trigonal InGeSe3 (P-31m, no. 162) | evGW0 | calculated band gap: 1.7 eV
tetragonal Mg2TiO4 | HSE06 | calculated band gap: 5.3 eV
trigonal Ag8Al7TaO16 (P-3m1, no. 164) | r²SCAN | calculated band gap: 0.0 eV
triclinic Ti7SnNb8Sb8O48 (P1, no. 1) | r2SCANh | calculated band gap: 3.3 eV
wurtzite-stannite Cu2CdSiS4 | DD-r2SCANH with spin-orbit coupling | calculated band gap: 2.5 eV; vs measured: band gap = 2.45 eV (wurtz-stannite, 300 K, indirect)
monoclinic MoMn2P12 (C2/c, no. 15) | HSE06 | calculated band gap: 0.8 eV
rhombohedral CdIn4P4Se (R3m, no. 160) | r2SCAN+rVV10 | calculated band gap: 0.9 eV
monoclinic CoGa15Si8Te8 (C2, no. 5) | r2SCAN+rVV10 | calculated band gap: 0.3 eV